anisotropic Eliashberg theory in r²SCAN predicts that Ti4Rh7Ge6 in Im-3m, cubic has a Tc (anisotropic Eliashberg, r2SCAN, any SOC correction included) of 0.0 K. r²SCAN+U with independent particles and r²SCAN+U's gap gives Li4Mo3O8 in C2, monoclinic a spread in the absorption edge across light polarizations of 2.05 eV, an ε∞ (IPA) of 4.87, an absorption coefficient at 589 nm of 1.74 per μm and a photovoltaic efficiency limit for an absorber thickness of 50 nm of 3.4 %.